Computed values

With r²SCAN, we obtain for TiRh3 on c-BN(001) an interfacial energy per unit area (γ_int) of 2.90 J/m^2.
Calculations on Zr3Au on GaP(110) with r²SCAN yield an interfacial energy per unit area (γ_int) of -1.16 J/m^2.
With r²SCAN, we obtain for GdSi2 on Si(001), with interfacial Be an interfacial energy per unit area (γ_int) of 0.67 J/m^2.
With r²SCAN, we obtain for ZrGe2 on AlGaN2(0001) an interfacial energy per unit area (γ_int) of 1.37 J/m^2.
With r²SCAN, we obtain for GdB2 on Ge(110) an interfacial energy per unit area (γ_int) of 0.37 J/m^2.
Calculations on W2B on BP(001) with r²SCAN yield an interfacial energy per unit area (γ_int) of 2.26 J/m^2.
Calculations on PdZn on 3C-SiC(110) with r²SCAN yield an interfacial energy per unit area (γ_int) of 1.96 J/m^2.
Calculations on NbCr2 on Ga2AsP(110) with r²SCAN yield an interfacial energy per unit area (γ_int) of 0.59 J/m^2.
Calculations on Y2Au on InGaP2(001) with r²SCAN yield an interfacial energy per unit area (γ_int) of -1.71 J/m^2.
Calculations on Na on 4H-SiC(000-1) with r²SCAN yield an interfacial energy per unit area (γ_int) of 1.91 J/m^2.
Calculations on Ca5Si3 on Si(110), with segregated Er with r²SCAN yield an interfacial energy per unit area (γ_int) of 0.17 J/m^2.
Calculations on VIr3 on 3C-SiC(001) with r²SCAN yield an interfacial energy per unit area (γ_int) of 1.52 J/m^2.
With r²SCAN, we obtain for YIr2 on InAs(001) an interfacial energy per unit area (γ_int) of 0.32 J/m^2.
With r²SCAN, we obtain for TaB2 on ZnS(001) an interfacial energy per unit area (γ_int) of 0.86 J/m^2.
With r²SCAN, we obtain for LaPd5 on Ga2AsP(001) an interfacial energy per unit area (γ_int) of -0.12 J/m^2.
Calculations on HfNi2Si2 on β-Ga2O3(-201) with r²SCAN yield an interfacial energy per unit area (γ_int) of -1.16 J/m^2.
Calculations on ScAl3 on InAlP2(110) with r²SCAN yield an interfacial energy per unit area (γ_int) of -0.89 J/m^2.
Calculations on Pt2Si on GaN(0001) with r²SCAN yield an interfacial energy per unit area (γ_int) of 1.04 J/m^2.
With r²SCAN, we obtain for YGe on c-BN(110) an interfacial energy per unit area (γ_int) of 2.57 J/m^2.
With r²SCAN, we obtain for YNi on 3C-SiC(110) an interfacial energy per unit area (γ_int) of 1.09 J/m^2.
Calculations on MoSi2 on β-Ga2O3(001) with r²SCAN yield an interfacial energy per unit area (γ_int) of 1.77 J/m^2.
With r²SCAN, we obtain for Cu3Se2 on InGaP2(001) an interfacial energy per unit area (γ_int) of 0.25 J/m^2.
Calculations on ZrN on GaAs(110) with r²SCAN yield an interfacial energy per unit area (γ_int) of 1.46 J/m^2.
Calculations on VNi3 on GaN(10-10) with r²SCAN yield an interfacial energy per unit area (γ_int) of 1.89 J/m^2.